Formula & Symmetry & Case & Method & Result \\
\hline
MoSn3S4Te4 & Cm & Se substituting for Te (4-fold site), 1 in 8 & GGA-PBEsol & energy of substitution -0.38 eV \\
Hf2FeIr2CoGa2 & P-4m2 & - & vdW-DF & electronic density of states near the Fermi level (within about 0.4 eV) 0.394 states/eV per atom; spin polarization P close to the Fermi level -2.22 %; maximum local spin moment 0.949 μB \\
PtAu & Cmmm & (100) surface, 5.6 Å film & DFT-LDA & vacuum work function 5.32 eV \\
AlIrTiMg & F-43m & - & HSE & lattice constant a 6.196 Å \\